formula; space group; system; functional; remark; result
NiPdGe; P4/nmm; -; derived from the RPA on a second structure type (on r2SCAN's orbitals); -; absolute RPA energy difference from the half-Heusler form 239 meV per atom
Ag2S3; C2/c; light: 405, lifetime: 1, gap: HSE06, bands: semilocal; AMSET (on r2SCAN's bands); relaxed again to a b axis 11% shorter than its try's; "mobility of electrons in the cell 11.7 cm²/(V s); mobility of holes in the cell 10.5 cm²/(V s)"
CuAlGeTe4; I-4; -; r2SCANh; -; calculated band gap 0.97 eV
Y6VO12; R-3; (21-31) surface; r2SCAN; -; surface energy 0.67 J/m²